Calculated properties

trigonal CSiSn in P-3m1, trigonal / MS1 / formation energy per atom: 0.6 eV/atom
cubic C<sub>4</sub>HfTa<sub>3</sub> in Pm-3m, cubic / PET-OMat-S (machine-learned potential) / formation energy per atom: -0.7 eV/atom
monoclinic SnSrTe<sub>2</sub> in Cm, monoclinic / HSE / formation energy per atom: -1.1 eV/atom
monoclinic Au<sub>2</sub>HgSeSnTe<sub>3</sub> in Cm, monoclinic / MACE-MPA-0 (machine-learned potential) / formation energy per atom: -0.1 eV/atom
hexagonal CuKTe in P-6m2, hexagonal / r²SCAN / formation energy per atom: -0.7 eV/atom
YRbO2 in R-3m / GGA-PBEsol / formation energy per atom: -2.6 eV/atom
orthorhombic Ba<sub>4</sub>SeTe<sub>3</sub> in Pmmm, orthorhombic / DFT-LDA / formation energy per atom: -1.8 eV/atom
tetragonal InMg<sub>2</sub>Zr in P4/mmm, tetragonal / r²SCAN / formation energy per atom: -0.3 eV/atom
monoclinic C<sub>2</sub>LiS<sub>2</sub> in C2/m, monoclinic / MS0 / formation energy per atom: -0.2 eV/atom
KYSTe in R3m / PET-MAD-S 1.6 (machine-learned potential) / formation energy per atom: -1.9 eV/atom
hexagonal F<sub>6</sub>In<sub>2</sub>Th in P-62m, hexagonal / SCAN+rVV10 / formation energy per atom: -3.3 eV/atom
trigonal C<sub>2</sub>Nb<sub>2</sub>TaW in P3m1, trigonal / PET-OMAD-S (machine-learned potential) / formation energy per atom: -0.5 eV/atom
Sr2AgAuCu2Si4 in C222 / r2SCAN+rVV10 / formation energy per atom: -0.4 eV/atom
rhombohedral AuBrRb<sub>2</sub> in R3m, rhombohedral / PET-OMat-S (machine-learned potential) / formation energy per atom: -1.0 eV/atom
MgHg2Zn3S6 in Cm / r2SCAN+rVV10 / formation energy per atom: -0.9 eV/atom
orthorhombic As<sub>3</sub>In<sub>5</sub>Sb<sub>2</sub> in Imm2, orthorhombic / BEEF-vdW / formation energy per atom: -0.2 eV/atom